HSE06 hybrid DFT gives Nb<sub>2</sub>Ti<sub>2</sub>C<sub>3</sub> (space group R3m, No. 160) (in the Nb<sub>2</sub>V<sub>2</sub>C<sub>3</sub> lattice) a density of states within about 0.2 eV of the Fermi level of 0.287 states/eV per atom.
r2SCAN meta-GGA predicts that V3Ag (space group Cmmm) has a volume of 14 Å³ per atom.